DFT results

1. interfacial sulfur impurity on silicon lattice sites, NiSi2(001) on Si(001), 1.69×10¹⁴ cm⁻²: r²SCAN (remark: a lone dopant may differ; an idealized interface; this method failed its lab check) electron barrier 0.21 eV, hole barrier 0.57 eV